Relaxed structures from a DFT study of the etch step (*O)2Si(OH)2 + H2O(g) + H2O(g) → (*O)Si(OH)3 + *OH + H2O(g) (H2O breaking the Si-O back bond, with a second H2O as the proton's relay; once the site has reacted with 1 H2O) on α-cristobalite SiO2(101) with 4.9 NH2 per nm²

They can include metastable forms, forms that only their symmetry keeps from distorting, and reference structures, such as a clean host or a free molecule. Many lattices were held, and may come from another functional. Learned potentials proposed many of the starting structures, and made any amorphous part.

A slab (29 H, 7 N, 60 O and 32 Si atoms), relaxed in r2SCAN+rVV10 with the first 40 atoms held:
128
Lattice="12.8567 0 0 -2.0524 12.6918 0 0 0 25" pbc="T T F"
H 7.08 2.814 6
H 3.353 5.987 6
H -0.375 9.16 6
H 8.755 12.333 6
H 1.73 0.184 6.474
H 10.859 3.357 6.474
H 7.132 6.53 6.474
H 3.405 9.703 6.474
O 5.86 1.102 7.332
O 2.133 4.275 7.332
O 11.262 7.448 7.332
O 7.535 10.621 7.332
Si 6.589 2.542 7.355
Si 2.862 5.715 7.355
Si -0.866 8.888 7.355
Si 8.264 12.061 7.355
Si 2.254 0.295 7.843
O 9.267 0.518 7.774
Si 11.383 3.467 7.843
O 5.539 3.691 7.774
Si 7.656 6.64 7.843
O 1.812 6.864 7.774
Si 3.929 9.813 7.843
O 10.941 10.037 7.774
O 0 2.816 7.898
O 9.129 5.989 7.898
O 5.402 9.162 7.898
O 1.675 12.335 7.898
Si 5.232 0.017 8.345
O 2.383 1.84 8.29
Si 1.505 3.19 8.345
O 11.512 5.013 8.29
Si 10.634 6.363 8.345
O 7.785 8.186 8.29
Si 6.907 9.536 8.345
O 4.058 11.358 8.29
O 7.806 2.577 8.414
O 4.078 5.75 8.414
O 0.351 8.923 8.414
O 9.481 12.096 8.414
Si 10.778 11.242 8.841
Si 9.104 1.714 8.86
O 10.407 2.674 8.866
Si 5.375 4.891 8.851
O 6.683 5.842 8.867
Si 1.651 8.066 8.853
O 2.957 9.018 8.867
O -0.77 12.191 8.87
O 5.263 0.666 9.824
O 1.546 3.8 9.832
O 10.668 7.011 9.829
O 6.933 10.185 9.817
O 8.925 1.106 10.346
O 5.141 4.326 10.347
O 10.561 10.671 10.338
O 1.46 7.511 10.362
Si 4.83 0.319 11.339
O 0.202 2.072 11.315
Si 0.995 3.485 11.31
O 9.423 5.257 11.307
Si 10.168 6.683 11.325
O 5.93 8.213 11.267
Si 6.42 9.759 11.282
O 2.104 11.534 11.312
O -0.035 4.655 11.716
H 5.084 11.549 11.747
O 7.298 3.79 11.761
Si 5.793 4.358 11.826
O 3.609 7.032 11.842
Si 2.098 7.599 11.848
O 9.11 7.804 11.823
O -0.136 10.212 11.786
O 5.138 10.581 11.789
Si -1.632 10.811 11.802
Si 9.473 1.248 11.868
O 3.709 1.355 11.863
O 10.95 0.56 11.997
O 6.17 0.353 12.239
O 9.67 2.81 12.254
O 2.237 3.485 12.34
Si 8.783 4.157 12.314
Si 5.134 7.295 12.337
O 7.686 9.961 12.279
Si 1.361 10.528 12.329
O -1.562 12.336 12.333
Si 12.468 1.012 12.39
O 5.862 5.859 12.438
O 11.413 6.733 12.354
O 2.138 9.116 12.421
O 4.88 3.474 12.823
Si -0.178 5.832 12.822
Si 8.943 9.085 12.79
O 10.305 9.957 12.831
O 8.507 0.482 12.887
Si 3.498 2.617 12.875
O 1.185 6.714 12.852
Si 6.987 0.617 13.677
N -0.218 1.692 13.946
N 8.874 4.795 13.902
N 5.277 8.059 13.871
H 4.95 9.022 13.881
N 1.377 11.264 13.888
H 8.217 11.883 13.861
H -0.418 2.685 14.045
H 8.415 5.689 14.033
H 0.785 12.09 13.952
O 7.311 2.133 14.268
N -0.475 5.189 14.364
N 8.546 8.766 14.434
H 2.916 12.427 14.372
N 3.147 2.207 14.475
H 8.54 4.141 14.602
H 7.616 8.366 14.553
O 5.588 0.429 14.669
H 12.227 1.188 14.721
H 2.177 2.019 14.697
H 6.516 2.495 14.675
H 11.417 5.098 14.657
H 4.863 7.565 14.652
H 1.157 10.654 14.666
O 5.584 11.913 14.661
H 8.274 10.621 14.774
O 8.054 11.588 14.773
H 6.624 11.755 14.757
H 3.805 1.63 14.983
H 9.222 8.288 15.015
H 0.157 5.341 15.133
H 5.075 11.849 15.479

A slab (29 H, 7 N, 60 O and 32 Si atoms), relaxed in r2SCAN+rVV10 with the first 40 atoms held:
128
Lattice="12.8567 0 0 -2.0524 12.6918 0 0 0 25" pbc="T T F"
H 7.08 2.814 6
H 3.353 5.987 6
H -0.375 9.16 6
H 8.755 12.333 6
H 1.73 0.184 6.474
H 10.859 3.357 6.474
H 7.132 6.53 6.474
H 3.405 9.703 6.474
O 5.86 1.102 7.332
O 2.133 4.275 7.332
O 11.262 7.448 7.332
O 7.535 10.621 7.332
Si 6.589 2.542 7.355
Si 2.862 5.715 7.355
Si -0.866 8.888 7.355
Si 8.264 12.061 7.355
Si 2.254 0.295 7.843
O 9.267 0.518 7.774
Si 11.383 3.467 7.843
O 5.539 3.691 7.774
Si 7.656 6.64 7.843
O 1.812 6.864 7.774
Si 3.929 9.813 7.843
O 10.941 10.037 7.774
O 0 2.816 7.898
O 9.129 5.989 7.898
O 5.402 9.162 7.898
O 1.675 12.335 7.898
Si 5.232 0.017 8.345
O 2.383 1.84 8.29
Si 1.505 3.19 8.345
O 11.512 5.013 8.29
Si 10.634 6.363 8.345
O 7.785 8.186 8.29
Si 6.907 9.536 8.345
O 4.058 11.358 8.29
O 7.806 2.577 8.414
O 4.078 5.75 8.414
O 0.351 8.923 8.414
O 9.481 12.096 8.414
Si 9.103 1.72 8.84
Si 10.773 11.241 8.838
O 10.408 2.676 8.867
Si 5.377 4.891 8.851
O 6.684 5.842 8.868
Si 1.651 8.065 8.851
O 2.953 9.022 8.869
O -0.772 12.188 8.871
O 1.533 3.867 9.802
O 10.651 6.983 9.841
O 6.952 10.188 9.813
O 5.291 0.592 9.873
O 8.895 1.116 10.315
O 5.187 4.301 10.348
O 1.472 7.481 10.349
O 10.529 10.647 10.319
O 5.885 8.239 11.212
Si 1.134 3.543 11.323
Si 10.201 6.621 11.349
Si 6.453 9.757 11.284
Si 4.794 0.319 11.39
O 0.595 2.025 11.4
O 9.537 5.149 11.352
O 2.006 11.568 11.41
O 11.225 0.675 11.542
Si 9.688 1.154 11.718
O -0.142 10.07 11.659
O 3.722 1.451 11.826
O 7.366 3.756 11.782
Si 5.874 4.363 11.811
O 0.001 4.571 11.826
O 3.636 6.981 11.816
Si 2.132 7.56 11.824
Si -1.622 10.709 11.763
O 5.237 10.66 11.827
O 9.112 7.689 11.887
H 5.488 11.564 12.081
O 2.448 3.731 12.238
Si 12.639 0.95 12.288
O 9.698 2.669 12.303
Si 8.869 4.052 12.339
O 11.469 6.71 12.343
Si 5.156 7.291 12.301
O 7.732 9.873 12.268
Si 1.298 10.438 12.306
O -1.468 12.226 12.323
O 5.932 5.873 12.385
O 2.185 9.092 12.369
O 6.021 0.342 12.464
O 8.915 0.124 12.688
Si 3.554 2.719 12.844
O 1.229 6.687 12.84
Si 8.967 9.006 12.825
O 10.348 9.853 12.807
O 5.015 3.462 12.861
Si -0.142 5.822 12.866
H 7.416 12.34 13.353
N 5.297 8.051 13.831
H 5.005 9.024 13.838
N 12.533 1.529 13.891
N 8.947 4.642 13.942
N 1.106 11.036 13.923
H 12.144 2.462 13.986
H 6.417 2.612 14.011
H 0.333 11.697 13.991
Si 6.304 0.441 14.073
H 8.523 5.548 14.108
O 6.913 1.898 14.441
N 3.058 2.36 14.415
H 2.062 2.21 14.535
N -0.478 5.368 14.461
N 8.593 8.73 14.47
H 2.27 12.157 14.543
H 12.07 0.914 14.554
H 4.89 7.569 14.623
H 7.662 8.352 14.627
H 0.949 10.309 14.614
H 8.644 3.991 14.659
H 11.438 5.058 14.673
O 5.278 11.974 14.657
H 8.304 10.771 14.803
O 8.12 11.731 14.829
O 4.92 0.185 14.892
H 3.597 1.686 14.948
H 0.217 4.938 15.05
H 9.275 8.29 15.072
H 7.186 11.794 15.093
H 4.81 11.495 15.349

A slab (29 H, 7 N, 60 O and 32 Si atoms), relaxed in r2SCAN+rVV10 with the first 40 atoms held:
128
Lattice="12.8567 0 0 -2.0524 12.6918 0 0 0 25" pbc="T T F"
H 7.08 2.814 6
H 3.353 5.987 6
H -0.375 9.16 6
H 8.755 12.333 6
H 1.73 0.184 6.474
H 10.859 3.357 6.474
H 7.132 6.53 6.474
H 3.405 9.703 6.474
O 5.86 1.102 7.332
O 2.133 4.275 7.332
O 11.262 7.448 7.332
O 7.535 10.621 7.332
Si 6.589 2.542 7.355
Si 2.862 5.715 7.355
Si -0.866 8.888 7.355
Si 8.264 12.061 7.355
Si 2.254 0.295 7.843
O 9.267 0.518 7.774
Si 11.383 3.467 7.843
O 5.539 3.691 7.774
Si 7.656 6.64 7.843
O 1.812 6.864 7.774
Si 3.929 9.813 7.843
O 10.941 10.037 7.774
O 0 2.816 7.898
O 9.129 5.989 7.898
O 5.402 9.162 7.898
O 1.675 12.335 7.898
Si 5.232 0.017 8.345
O 2.383 1.84 8.29
Si 1.505 3.19 8.345
O 11.512 5.013 8.29
Si 10.634 6.363 8.345
O 7.785 8.186 8.29
Si 6.907 9.536 8.345
O 4.058 11.358 8.29
O 7.806 2.577 8.414
O 4.078 5.75 8.414
O 0.351 8.923 8.414
O 9.481 12.096 8.414
Si 5.374 4.893 8.841
Si 9.101 1.717 8.859
O 10.407 2.668 8.87
O 6.679 5.845 8.868
Si 1.65 8.067 8.853
O 2.956 9.021 8.864
Si 10.784 11.239 8.854
O -0.771 12.197 8.863
O 5.284 0.687 9.807
O 1.508 3.83 9.823
O 10.659 7.02 9.814
O 6.973 10.136 9.838
O 5.137 4.295 10.323
O 8.88 1.134 10.366
O 1.456 7.521 10.36
O 10.63 10.681 10.361
H 5.423 11.986 11.055
Si 4.612 0.594 11.264
Si 0.861 3.69 11.292
O 9.158 5.499 11.332
Si 10.012 6.871 11.28
Si 6.319 9.98 11.304
O 0.022 2.309 11.381
O 1.877 11.832 11.393
O 3.502 1.755 11.474
O 5.544 8.578 11.469
O 5.231 11.16 11.516
O -0.106 4.95 11.572
O 9.027 8.12 11.567
Si 5.694 4.51 11.819
Si 9.406 1.441 11.882
Si 1.993 7.74 11.873
Si -1.702 10.948 11.875
O 7.168 3.871 11.97
O 3.451 7.073 12.047
O 10.845 0.747 12.112
O -0.208 10.374 12.091
O 9.576 3.02 12.157
O 5.802 6.057 12.229
O -1.658 12.52 12.231
O 5.784 0.883 12.322
O 2.133 9.307 12.253
Si 12.391 1.184 12.445
O 2.062 3.721 12.383
Si 8.678 4.354 12.366
O 11.196 6.876 12.378
O 7.514 10.071 12.411
Si 1.345 10.706 12.426
Si 4.98 7.436 12.466
Si 3.348 2.799 12.72
O 4.701 3.716 12.845
Si -0.336 6.025 12.774
Si 8.853 9.193 12.776
O 8.363 0.77 12.93
O 0.951 7.011 12.877
O 10.149 10.156 12.863
Si 6.85 0.852 13.527
N 8.887 4.938 13.946
N -0.201 1.783 14.013
H 6.143 2.873 14.024
N 1.706 11.328 13.99
H 8.762 5.931 14.125
N 5.228 7.908 14.069
H 8.297 12.53 14.127
N 3.136 1.955 14.186
H -0.352 2.779 14.154
H 6.82 10.433 14.22
H 1.367 12.277 14.159
N -0.572 5.231 14.26
N 8.646 8.397 14.266
H 3.614 11.834 14.298
O 6.703 2.199 14.432
H 5.327 8.866 14.39
H 2.162 1.825 14.455
H 11.315 5.089 14.526
H 7.684 8.198 14.527
O 4.496 12.245 14.457
H 8.545 4.378 14.716
H 12.224 1.249 14.763
H 4.958 7.298 14.826
H 1.46 10.746 14.782
H 3.707 2.201 14.983
H 5.718 11.151 14.994
O 8.649 12.354 15.008
H -0.009 5.497 15.053
H 9.14 8.781 15.06
O 6.439 10.497 15.111
H 7.987 11.75 15.385

A slab (29 H, 7 N, 60 O and 32 Si atoms), relaxed in r2SCAN+rVV10 with the first 40 atoms held:
128
Lattice="12.8567 0 0 -2.0524 12.6918 0 0 0 25" pbc="T T F"
H 7.08 2.814 6
H 3.353 5.987 6
H -0.375 9.16 6
H 8.755 12.333 6
H 1.73 0.184 6.474
H 10.859 3.357 6.474
H 7.132 6.53 6.474
H 3.405 9.703 6.474
O 5.86 1.102 7.332
O 2.133 4.275 7.332
O 11.262 7.448 7.332
O 7.535 10.621 7.332
Si 6.589 2.542 7.355
Si 2.862 5.715 7.355
Si -0.866 8.888 7.355
Si 8.264 12.061 7.355
Si 2.254 0.295 7.843
O 9.267 0.518 7.774
Si 11.383 3.467 7.843
O 5.539 3.691 7.774
Si 7.656 6.64 7.843
O 1.812 6.864 7.774
Si 3.929 9.813 7.843
O 10.941 10.037 7.774
O 0 2.816 7.898
O 9.129 5.989 7.898
O 5.402 9.162 7.898
O 1.675 12.335 7.898
Si 5.232 0.017 8.345
O 2.383 1.84 8.29
Si 1.505 3.19 8.345
O 11.512 5.013 8.29
Si 10.634 6.363 8.345
O 7.785 8.186 8.29
Si 6.907 9.536 8.345
O 4.058 11.358 8.29
O 7.806 2.577 8.414
O 4.078 5.75 8.414
O 0.351 8.923 8.414
O 9.481 12.096 8.414
Si 1.65 8.067 8.85
Si 9.099 1.716 8.851
O 10.406 2.666 8.871
Si 5.379 4.895 8.851
O 6.681 5.849 8.865
O 2.955 9.021 8.865
Si 10.782 11.239 8.857
O -0.771 12.194 8.864
O 5.283 0.662 9.819
O 1.526 3.845 9.817
O 10.635 6.992 9.83
O 6.993 10.157 9.822
O 8.842 1.109 10.338
O 5.197 4.336 10.358
O 1.438 7.516 10.351
O 10.616 10.693 10.371
H 5.362 11.946 10.879
Si 4.609 0.568 11.277
O 0.041 2.294 11.321
Si 0.867 3.683 11.278
Si 9.997 6.869 11.306
Si 6.295 9.989 11.266
O 9.103 5.52 11.396
O 5.529 8.571 11.371
O 5.188 11.163 11.416
O 1.823 11.828 11.405
O 3.537 1.763 11.482
O -0.113 4.932 11.567
O 9.059 8.155 11.585
Si 9.406 1.397 11.839
Si 5.694 4.542 11.884
Si 1.974 7.738 11.862
Si -1.734 10.963 11.888
O 10.862 0.729 11.988
O 3.44 7.084 12.022
O 9.556 2.98 12.104
O 7.157 3.898 12.132
O -0.257 10.351 12.123
O 5.79 0.804 12.34
O 5.793 6.094 12.314
O 2.098 9.303 12.25
O -1.654 12.531 12.259
Si 12.373 1.196 12.393
O 2.044 3.694 12.392
Si 8.713 4.326 12.42
O 11.194 6.858 12.392
Si 4.963 7.481 12.423
O 7.457 10.075 12.392
Si 1.301 10.697 12.437
Si 3.35 2.798 12.732
Si -0.335 6.006 12.773
Si 8.792 9.224 12.781
O 8.4 0.68 12.892
O 4.667 3.749 12.86
O 0.95 6.995 12.871
O 10.073 10.231 12.896
Si 6.887 0.619 13.502
N -0.28 1.847 13.951
N 9.07 4.784 14.007
N 5.188 8.124 13.987
N 1.664 11.303 14.003
H 6.576 2.724 14.108
H -0.387 2.854 14.058
H 5 9.11 14.129
H 7.767 12.186 14.111
N 3.136 1.946 14.192
H 1.381 12.272 14.165
N -0.537 5.212 14.261
N 8.549 8.465 14.277
H 3.701 11.615 14.28
O 4.626 11.936 14.323
H 8.772 5.68 14.368
H 2.171 1.856 14.5
O 6.715 1.875 14.549
H 9.105 11.602 14.526
H 11.359 5.057 14.55
H 7.588 8.371 14.584
H 12.082 1.369 14.694
H 9.173 4.059 14.714
H 4.866 7.594 14.784
H 1.385 10.739 14.797
O 8.437 12.241 14.807
H 3.758 2.142 14.963
H 0.059 5.457 15.037
H 9.181 8.623 15.046
H 9.831 1.416 15.506
H 8.434 2.039 15.483
O 9.365 2.25 15.66

A slab (29 H, 7 N, 60 O and 32 Si atoms), relaxed in r2SCAN+rVV10 with the first 40 atoms held:
128
Lattice="12.8567 0 0 -2.0524 12.6918 0 0 0 25" pbc="T T F"
H 7.08 2.814 6
H 3.353 5.987 6
H -0.375 9.16 6
H 8.755 12.333 6
H 1.73 0.184 6.474
H 10.859 3.357 6.474
H 7.132 6.53 6.474
H 3.405 9.703 6.474
O 5.86 1.102 7.332
O 2.133 4.275 7.332
O 11.262 7.448 7.332
O 7.535 10.621 7.332
Si 6.589 2.542 7.355
Si 2.862 5.715 7.355
Si -0.866 8.888 7.355
Si 8.264 12.061 7.355
Si 2.254 0.295 7.843
O 9.267 0.518 7.774
Si 11.383 3.467 7.843
O 5.539 3.691 7.774
Si 7.656 6.64 7.843
O 1.812 6.864 7.774
Si 3.929 9.813 7.843
O 10.941 10.037 7.774
O 0 2.816 7.898
O 9.129 5.989 7.898
O 5.402 9.162 7.898
O 1.675 12.335 7.898
Si 5.232 0.017 8.345
O 2.383 1.84 8.29
Si 1.505 3.19 8.345
O 11.512 5.013 8.29
Si 10.634 6.363 8.345
O 7.785 8.186 8.29
Si 6.907 9.536 8.345
O 4.058 11.358 8.29
O 7.806 2.577 8.414
O 4.078 5.75 8.414
O 0.351 8.923 8.414
O 9.481 12.096 8.414
Si 9.104 1.717 8.848
Si 5.378 4.894 8.849
Si 10.781 11.241 8.849
O 10.406 2.675 8.865
O 6.682 5.846 8.867
Si 1.649 8.065 8.851
O 2.958 9.021 8.875
O -0.77 12.193 8.865
O 5.28 0.659 9.826
O 1.536 3.815 9.828
O 10.626 6.995 9.835
O 6.925 10.164 9.825
O 8.909 1.108 10.328
O 1.447 7.493 10.347
O 5.181 4.323 10.351
O 10.593 10.679 10.351
Si 4.648 0.402 11.288
O 0.086 2.214 11.343
Si 0.923 3.598 11.302
Si 10.058 6.8 11.335
O 5.773 8.286 11.279
Si 6.327 9.814 11.278
O 1.964 11.602 11.271
O 9.209 5.424 11.398
H 4.238 10.605 11.355
O 3.527 1.526 11.598
O -0.057 4.833 11.635
O 9.072 8.02 11.732
O 5.117 10.806 11.698
Si 9.471 1.333 11.825
Si 2.047 7.658 11.842
Si -1.682 10.897 11.847
Si 5.748 4.4 11.86
O 3.526 7.009 11.911
O 10.913 0.625 12.019
O 7.238 3.791 11.981
O -0.206 10.261 11.97
O 9.672 2.908 12.131
O 2.195 9.216 12.257
O 7.519 10.04 12.346
O -1.574 12.453 12.266
O 5.797 0.529 12.402
Si 12.43 1.101 12.405
O 2.136 3.586 12.376
Si 8.765 4.221 12.386
O 5.811 5.908 12.438
O 11.288 6.807 12.382
Si 5.049 7.333 12.376
Si 1.326 10.585 12.388
Si 3.395 2.648 12.779
O 4.789 3.506 12.82
Si -0.258 5.946 12.804
Si 8.842 9.213 12.808
O 8.437 0.646 12.856
O 1.06 6.895 12.869
O 10.158 10.15 12.863
Si 6.953 0.54 13.513
N 5.216 8.086 13.903
N -0.231 1.745 13.967
H 6.269 2.601 14
N 9.015 4.662 14.008
H 4.956 9.068 13.95
N 1.441 11.169 13.972
H 7.649 11.872 13.992
H -0.431 2.735 14.098
H 0.989 12.056 14.173
N 3.14 1.982 14.306
N -0.504 5.211 14.314
H 8.483 5.419 14.413
N 8.491 8.771 14.42
H 2.363 11.169 14.394
O 6.675 1.855 14.462
O 4.85 11.938 14.481
H 11.388 5.08 14.598
H 7.581 8.336 14.556
H 2.193 1.901 14.654
H 9.139 3.897 14.668
H 4.816 7.607 14.7
H 12.259 1.22 14.751
H 5.739 11.664 14.792
O 7.579 11.653 14.933
H 3.853 1.925 15.014
H 9.204 8.327 14.983
H 7.944 10.748 14.987
H 0.093 5.436 15.093
H 8.302 2.016 15.471
H 9.553 1.158 15.64
O 9.241 2.07 15.717

A slab (29 H, 7 N, 60 O and 32 Si atoms), relaxed in r2SCAN+rVV10 with the first 40 atoms held:
128
Lattice="12.8567 0 0 -2.0524 12.6918 0 0 0 25" pbc="T T F"
H 7.08 2.814 6
H 3.353 5.987 6
H -0.375 9.16 6
H 8.755 12.333 6
H 1.73 0.184 6.474
H 10.859 3.357 6.474
H 7.132 6.53 6.474
H 3.405 9.703 6.474
O 5.86 1.102 7.332
O 2.133 4.275 7.332
O 11.262 7.448 7.332
O 7.535 10.621 7.332
Si 6.589 2.542 7.355
Si 2.862 5.715 7.355
Si -0.866 8.888 7.355
Si 8.264 12.061 7.355
Si 2.254 0.295 7.843
O 9.267 0.518 7.774
Si 11.383 3.467 7.843
O 5.539 3.691 7.774
Si 7.656 6.64 7.843
O 1.812 6.864 7.774
Si 3.929 9.813 7.843
O 10.941 10.037 7.774
O 0 2.816 7.898
O 9.129 5.989 7.898
O 5.402 9.162 7.898
O 1.675 12.335 7.898
Si 5.232 0.017 8.345
O 2.383 1.84 8.29
Si 1.505 3.19 8.345
O 11.512 5.013 8.29
Si 10.634 6.363 8.345
O 7.785 8.186 8.29
Si 6.907 9.536 8.345
O 4.058 11.358 8.29
O 7.806 2.577 8.414
O 4.078 5.75 8.414
O 0.351 8.923 8.414
O 9.481 12.096 8.414
Si 5.374 4.894 8.846
Si 9.102 1.716 8.856
O 10.405 2.672 8.869
O 6.682 5.843 8.869
Si 1.65 8.067 8.851
O 2.956 9.019 8.865
Si 10.783 11.239 8.855
O -0.771 12.196 8.863
O 5.289 0.659 9.821
O 1.522 3.843 9.817
O 10.633 7.005 9.828
O 6.982 10.156 9.823
O 8.878 1.121 10.35
O 5.142 4.326 10.343
O 1.446 7.511 10.354
O 10.632 10.673 10.36
H 5.324 11.918 11.026
Si 4.617 0.531 11.28
O 0.071 2.275 11.343
Si 0.886 3.667 11.286
Si 10.017 6.855 11.31
Si 6.297 9.953 11.268
O 9.163 5.481 11.382
O 5.576 8.507 11.367
O 1.847 11.783 11.382
O 3.532 1.713 11.497
O 5.145 11.074 11.457
O -0.1 4.909 11.591
O 9.04 8.096 11.648
Si 5.702 4.488 11.845
Si 9.441 1.383 11.859
Si 1.996 7.712 11.863
Si -1.701 10.936 11.875
O 10.893 0.712 12.021
O 7.177 3.844 11.968
O 3.462 7.05 12.009
O -0.226 10.314 12.104
O 9.598 2.969 12.151
O -1.612 12.504 12.233
O 5.81 6.027 12.319
O 2.131 9.271 12.269
O 5.787 0.748 12.357
Si 12.413 1.163 12.413
O 2.09 3.699 12.375
Si 8.695 4.29 12.368
O 11.214 6.851 12.395
Si 4.989 7.423 12.411
O 7.466 10.069 12.378
Si 1.327 10.667 12.432
Si 3.362 2.762 12.734
Si -0.319 5.992 12.785
Si 8.805 9.244 12.783
O 8.397 0.703 12.886
O 4.724 3.667 12.86
O 0.978 6.965 12.878
O 10.114 10.187 12.866
Si 6.906 0.697 13.518
N -0.215 1.785 13.974
H 6.175 2.701 14.041
N 8.895 4.807 13.984
N 5.232 8.043 13.985
N 1.685 11.291 13.993
H -0.356 2.786 14.086
H 5.017 9.021 14.141
H 1.398 12.26 14.142
N 3.122 1.934 14.201
H 8.525 5.72 14.217
N -0.562 5.223 14.28
H 3.783 11.662 14.349
N 8.483 8.663 14.353
O 4.689 12.027 14.396
H 2.145 1.805 14.461
O 6.699 2.01 14.468
H 7.598 8.179 14.483
H 11.333 5.064 14.557
H 12.175 1.286 14.735
H 8.632 4.137 14.699
H 4.896 7.499 14.769
H 1.382 10.738 14.786
H 9.221 8.289 14.93
H 3.693 2.159 15.003
H 0.034 5.429 15.066
H 7.579 10.299 15.144
H 6.353 11.268 15.1
O 7.139 11.029 15.618
H 8.297 12.325 15.793
O 11.021 0.328 15.987
H 10.999 0.416 16.943

A slab (27 H, 7 N, 59 O and 32 Si atoms), relaxed in r2SCAN+rVV10 with the first 40 atoms held:
125
Lattice="12.8567 0 0 -2.0524 12.6918 0 0 0 25" pbc="T T F"
H 7.08 2.814 6
H 3.353 5.987 6
H -0.375 9.16 6
H 8.755 12.333 6
H 1.73 0.184 6.474
H 10.859 3.357 6.474
H 7.132 6.53 6.474
H 3.405 9.703 6.474
O 5.86 1.102 7.332
O 2.133 4.275 7.332
O 11.262 7.448 7.332
O 7.535 10.621 7.332
Si 6.589 2.542 7.355
Si 2.862 5.715 7.355
Si -0.866 8.888 7.355
Si 8.264 12.061 7.355
Si 2.254 0.295 7.843
O 9.267 0.518 7.774
Si 11.383 3.467 7.843
O 5.539 3.691 7.774
Si 7.656 6.64 7.843
O 1.812 6.864 7.774
Si 3.929 9.813 7.843
O 10.941 10.037 7.774
O 0 2.816 7.898
O 9.129 5.989 7.898
O 5.402 9.162 7.898
O 1.675 12.335 7.898
Si 5.232 0.017 8.345
O 2.383 1.84 8.29
Si 1.505 3.19 8.345
O 11.512 5.013 8.29
Si 10.634 6.363 8.345
O 7.785 8.186 8.29
Si 6.907 9.536 8.345
O 4.058 11.358 8.29
O 7.806 2.577 8.414
O 4.078 5.75 8.414
O 0.351 8.923 8.414
O 9.481 12.096 8.414
Si 9.102 1.717 8.848
Si 10.782 11.24 8.849
O 10.407 2.673 8.869
Si 5.376 4.892 8.851
O 6.683 5.844 8.868
Si 1.651 8.066 8.852
O 2.956 9.018 8.867
O -0.773 12.196 8.866
O 5.274 0.662 9.825
O 1.561 3.848 9.814
O 10.623 6.997 9.837
O 6.913 10.183 9.815
O 8.896 1.128 10.342
O 5.176 4.312 10.348
O 10.603 10.661 10.346
O 1.459 7.498 10.353
Si 4.635 0.422 11.284
O 0.227 2.184 11.32
Si 0.98 3.612 11.294
Si 10.083 6.784 11.343
O 5.788 8.321 11.303
Si 6.337 9.85 11.277
O 1.872 11.663 11.306
O 9.278 5.382 11.409
O 3.523 1.559 11.599
O -0.062 4.794 11.638
O 5.136 10.873 11.619
Si 9.573 1.307 11.797
Si 2.068 7.652 11.846
O 9.079 7.975 11.78
Si -1.646 10.849 11.836
O 11.036 0.64 11.851
O 7.262 3.762 11.902
Si 5.772 4.387 11.85
O 3.554 7.018 11.915
O -0.19 10.168 11.962
H 6.705 0.556 12.117
O 9.696 2.872 12.192
Si 12.529 1.065 12.343
O 2.175 9.196 12.315
O 7.551 10.039 12.332
O -1.495 12.405 12.25
O 5.787 0.583 12.426
O 2.183 3.652 12.373
Si 8.764 4.186 12.365
O 5.869 5.912 12.391
O 11.325 6.804 12.377
Si 5.084 7.327 12.367
Si 1.332 10.581 12.382
H 5.004 11.069 12.56
Si 3.431 2.687 12.769
O 4.797 3.557 12.838
Si -0.236 5.922 12.795
Si 8.857 9.209 12.816
O 8.606 0.547 12.853
O 1.096 6.848 12.867
O 10.19 10.121 12.862
N -0.209 1.688 13.926
N 5.261 8.011 13.932
N 1.552 11.26 13.924
N 8.916 4.676 13.999
H -0.415 2.674 14.066
H 4.929 8.962 14.064
H 4.241 12.115 14.104
H 1.324 12.241 14.071
N 3.163 1.944 14.281
N -0.502 5.192 14.311
H 8.421 5.523 14.256
N 8.468 8.834 14.435
O 5.077 11.686 14.364
Si 6.403 12.655 14.359
H 2.184 1.833 14.533
H 11.384 5.074 14.58
H 7.562 8.39 14.569
H 12.251 1.137 14.677
H 8.709 3.948 14.674
H 4.922 7.446 14.702
H 1.346 10.716 14.748
H 7.824 10.889 14.732
O 7.662 11.827 14.936
H 3.713 2.249 15.07
H 0.077 5.446 15.096
H 9.169 8.459 15.058
O 8.291 1.297 15.297
H 8.394 1.14 16.238
